{"formula": "PtLaAs", "sg": "P-6m2", "xc": "DFT-r2SCAN", "calculated energy band gap [eV]": 0.00}
{"formula": "VSe (vanadium monoselenide)", "sg": "P63/mmc", "case": "uniaxial [0001] strain of +2%, laterally clamped", "xc": "r2SCAN-L", "remark": "not the ground state", "calculated energy band gap [eV]": 0.00}
{"formula": "SrZrPd2", "sg": "P4/mmm", "xc": "AM05", "electronic density of states near the Fermi level (within about 0.2 eV) [states/eV per atom]": 0.654}
{"formula": "PdRu3Y4", "sg": "P4/mmm", "xc": "rMS-RPBEl", "E_form [eV/atom]": -0.42}
{"formula": "WGeSi", "sg": "I4mm", "xc": "DFT-PBEsol", "remark": "without LO-TO splitting", "top zone-centre optical mode [cm⁻¹]": 369}
{"formula": "ordered Sc0.25In0.5Al0.25N", "sg": "C2/m", "xc": "DFT (LDA)", "directional harmonic mean hole mass ⟨1/m_h*⟩⁻¹ [m0]": 0.487}
{"formula": "ordered Zr0.5Ti0.5PtSi", "sg": "P-4m2", "case": "under biaxial strain of -2.4% in the (100) plane", "xc": "r2SCAN+D3(BJ)", "remark": "doubtful", "low-frequency dielectric constant": 20.0}
{"formula": "AgK2Cs3Sb2", "sg": "R-3m", "case": "under biaxial strain of -3% in the (0001) plane", "xc": "PET-OMAD-S (machine-learned potential)", "volume [Å3/atom]": 38.0}
{"formula": "HfPd5", "sg": "Cmmm", "xc": "DFT-PBEsol", "electronic density of states near the Fermi level (within about 0.2 eV) [states/eV per atom]": 0.452}
{"formula": "Al2ZnPtY", "sg": "I4mm", "xc": "N12", "E_form [eV/atom]": -0.74}
{"formula": "Ca2Cu", "sg": "I4/mmm", "xc": "DFT-HSE06", "remark": "doubtful: it includes the strain energy of another functional's geometry", "E_form [eV/atom]": 0.00}
{"formula": "Sc6Co3In2Ga", "sg": "Cmmm", "xc": "PET-OMat-S (machine-learned potential)", "volume [Å3/atom]": 18.3}
{"formula": "La3SnO", "sg": "Pm-3m", "case": "+1.6% biaxial strain in the (001) plane", "xc": "DFT (LDA)", "electronic density of states near the Fermi level (within about 0.2 eV) [states/eV per atom]": 0.931, "strain energy E_s [meV per atom]": 5.961, "average in-plane stress (tensile positive) [GPa]": 2.204}
{"formula": "ordered Zr0.5Ti0.5Te2", "sg": "P2/m", "case": "at p = 1.5 GPa", "xc": "PBEsol+DMFT", "largest persistent d-electron local moment in the paramagnet [μ_B]": 0.114, "max. d-shell μ_inst [μ_B]": 1.547, "effective mass enhancement": 1.092}
{"formula": "Zr4InB2Se", "sg": "P-6m2", "case": "on the lattice of Zr4InC2Se", "xc": "DFT-r2SCAN", "electron-phonon resistivity at 300 K [μΩ·cm]": 41.5}
{"formula": "NbW2", "sg": "Cmcm", "case": "under biaxial strain of -1.2% in the (100) plane", "xc": "DFT (LDA)", "volume [Å3/atom]": 15.8}
{"formula": "Zr4Ga3Si5", "sg": "Cm", "xc": "PET-OMat-S (machine-learned potential)", "volume [Å3/atom]": 17.5}
{"formula": "ordered Sn0.125Si0.875", "sg": "Cm", "xc": "DFT-r2SCAN", "lowest zone-centre optic mode frequency (negative when imaginary) [cm⁻¹]": 78.11}
{"formula": "In4NPAs2", "sg": "R3m", "case": "+2% uniaxial strain along [1-100]", "xc": "SevenNet-0 (machine-learned potential)", "strain energy E_s [meV per atom]": 1.654, "uniaxial normal stress (compression negative) [GPa]": 1.054}
{"formula": "RhKS2", "sg": "P-3m1", "xc": "PBEsol on HSE06 bands+SOC", "electron mobility (directional average, 300 K) [cm²/Vs]": 114.7, "electron mobility perpendicular to the c axis at 300 K [cm²/Vs]": 142.0, "c-axis electron mobility at 300 K [cm²/Vs]": 59.94, "isotropically averaged hole mobility (T = 300 K) [cm²/Vs]": 15.73, "basal-plane hole mobility at 300 K [cm²/Vs]": 19.05, "μ_h (∥ c, 300 K) [cm²/Vs]": 9.093}
{"formula": "Hf2Ti2O", "sg": "P-3m1", "xc": "WC", "electronic density of states near the Fermi level (within about 0.2 eV) [states/eV per atom]": 0.843}
{"formula": "MnVF6", "sg": "R-3", "xc": "r2SCAN+rVV10", "remark": "not the ground state", "total magnetic moment per atom [μB per atom]": 0.49}
{"formula": "IrAsTe", "sg": "Pmn21", "xc": "DFT-r2SCAN", "remark": "doubtful: the gap is so narrow that the bands may be inverted", "directional harmonic mean hole mass ⟨1/m_h*⟩⁻¹ [m0]": 0.269}
{"formula": "ordered CuIn0.5Ga0.5Se1.5S0.5", "sg": "P1", "xc": "optB88-vdW", "remark": "doubtful: the gap is so narrow that the bands may be crossed or inverted", "calculated energy band gap [eV]": 0.04}
{"formula": "Cu3PO4 (copper(I) phosphate)", "sg": "P-3m1", "xc": "r2SCAN+D3(BJ)", "a-axis lattice constant [Å]": 6.300, "crystal density [g/cm^3]": 5.369, "average nearest-neighbor distance ⟨d_NN⟩ [Å]": 1.704}
{"formula": "SrAg2SiS3Se", "sg": "P1", "case": "on the lattice of BaAg2SiS3Se", "xc": "DFT-HSE06", "remark": "doubtful; without LO-TO splitting", "top zone-centre optical mode [cm⁻¹]": 513}
{"formula": "NiCoPt2Ca2P4", "sg": "C222", "xc": "DFT-HSE06", "volume [Å3/atom]": 15.6}
{"formula": "Ag2MgSrBa2", "sg": "I4/mmm", "xc": "DFT-r2SCAN", "E_form [eV/atom]": -0.16}
{"formula": "TaLi3Se2Te2", "sg": "Cmm2", "xc": "DFT-r2SCAN", "longest Li–neighbour distance in the first coordination sphere [Å]": 3.291}
{"formula": "Co2ZrP2", "sg": "I4/mmm", "xc": "DFT-HSE06", "lowest zone-centre optic mode frequency (negative when imaginary) [cm⁻¹]": 151.2}
{"formula": "Y6NiPdAg4", "sg": "C2/m", "xc": "MACE-MPA-0 (machine-learned potential)", "bulk modulus B_0 [GPa]": 70}
{"formula": "AuRaTeF", "sg": "P4/nmm", "xc": "mBJ", "directional harmonic mean hole mass ⟨1/m_h*⟩⁻¹ [m0]": 0.550}